DFT results

NiAu4 [I4/m] by MACE-MPA-0 (machine-learned potential) (remark: without LO-TO splitting) -> highest-frequency Γ mode without LO–TO splitting 141 cm⁻¹
V2ZnN [P63/mmc] by DFT-PBEsol (remark: without LO-TO splitting) -> highest-frequency Γ mode without LO–TO splitting 672 cm⁻¹
FeCo6Ga5 [Cmmm] by PET-OMat-S (machine-learned potential) (remark: without LO-TO splitting) -> highest-frequency Γ mode without LO–TO splitting 267 cm⁻¹
SrCa5S6 [C2/m] by DFT-PBEsol (remark: without LO-TO splitting) -> highest-frequency Γ mode without LO–TO splitting 267 cm⁻¹
LaCo2SiP [I4mm] by MACE-MPA-0 (machine-learned potential) (remark: without LO-TO splitting) -> highest-frequency Γ mode without LO–TO splitting 336 cm⁻¹
V2RhPt3 [Pmm2] by DFT-PBEsol (remark: without LO-TO splitting) -> highest-frequency Γ mode without LO–TO splitting 244 cm⁻¹
Mg2SeTe [R-3m] by PBEsol+D4 (remark: without LO-TO splitting) -> highest-frequency Γ mode without LO–TO splitting 309 cm⁻¹
Ti2ZnO [Cmcm] by MACE-MPA-0 (machine-learned potential) (remark: without LO-TO splitting) -> highest-frequency Γ mode without LO–TO splitting 368 cm⁻¹
MnIr3Al2 [P-3m1] by DFT-PBEsol (remark: without LO-TO splitting) -> highest-frequency Γ mode without LO–TO splitting 333 cm⁻¹
Ta5Mo [P4/mmm] by DFT-PBEsol (remark: without LO-TO splitting) -> highest-frequency Γ mode without LO–TO splitting 212 cm⁻¹
MgHg2Te3 [Cmc21] by DFT-PBEsol (remark: without LO-TO splitting) -> highest-frequency Γ mode without LO–TO splitting 245 cm⁻¹
In2PSb [Ima2] by DFT-PBEsol (remark: without LO-TO splitting) -> highest-frequency Γ mode without LO–TO splitting 296 cm⁻¹
TaCu2 [P6/mmm] by PET-OMat-S (machine-learned potential) (remark: without LO-TO splitting) -> highest-frequency Γ mode without LO–TO splitting 259 cm⁻¹
Ti2Au [I4/mmm] by DFT-PBEsol (remark: without LO-TO splitting) -> highest-frequency Γ mode without LO–TO splitting 308 cm⁻¹
VPt5Ni6 [Immm] by DFT-r2SCAN (remark: without LO-TO splitting) -> highest-frequency Γ mode without LO–TO splitting 253 cm⁻¹
MgZrPdCu [F-43m] by DFT-PBEsol (remark: without LO-TO splitting) -> highest-frequency Γ mode without LO–TO splitting 269 cm⁻¹